Simulation summary

r²SCAN gives NiAuSn8 [C222] a formation enthalpy of 0.0 eV atom⁻¹.

MACE-MPA-0 (machine-learned potential) predicts that Rh4Ga3Ge [R3] has a C44 of 66.81 GPa, a Voigt-Reuss-Hill Poisson ratio ν_VRH of 0.305, a longitudinal wave speed cL in a polycrystal of 5.057 km s⁻¹, a speed of sound (shear waves, polycrystal) of 2.681 km s⁻¹ and a Debye temperature ΘD from the average sound velocity of 365.9 K.

OFR2 predicts that GeTe [Pm-3m] has a reflectivity at 589 nm of 72.57 %, a real refractive index (589 nm) of 3.231, an optical constant k at λ = 589 nm of 5.406, a real refractive index (193 nm) of 0.714 and an optical constant k at λ = 193 nm of 2.304. In the lab, GeTe (R3m) shows a refractive index of 6 (polycrystal, 298 K, zero-frequency limit, electronic part only).

r2SCAN+D3(BJ) gives TaMo3SSe7 [Pm] an atomic volume of 20 Å³ per atom.

HSE06+D3(BJ) predicts that C10H10Cl2CdN6O2 [P-1] (at 3 GPa) has a calculated VBM–CBM gap of 3.6 eV.

AM05 predicts that CsCuF6 [R-3] (+1.5% equibiaxial strain in (10-10)) has a conduction-band effective mass of 3.83 m_e.

r²SCAN gives CuC2N3 [Pnma] (at 4 GPa) an atomic volume of 11 Å³ per atom.

GGA-PBEsol predicts that MnAg3 [P4/mmm] ([110]–[001] shear strain: +2.4%) has a calculated VBM–CBM gap of 0.0 eV.

mBEEF predicts that TiTaIrNi5 [Pmm2] (remark: doubtful: the average over energy may be far from the value at the Fermi level itself, and can even change the other way) has an electronic DOS in a window of about ±0.2 eV centered on the Fermi energy of 0.345 states/eV per atom.

HSEsol predicts that GaAl3As4 [R3m] (-3% biaxial strain in the (0001) plane) has a calculated direct band gap of 2.273 eV. Experiment gives unstrained Ga0.25Al0.75As (alloy, F-43m) a smallest direct gap of 2.42 eV (300 K, Schottky barrier photoresponse).

SevenNet-0 (machine-learned potential) gives MgZr2Pt4Zn [R-3m] (R-3m order with 100% unlike pairs) an atomic volume of 17 Å³ per atom.

r²SCAN gives La2N3 [P-3m1] an atomic volume of 17 Å³ per atom.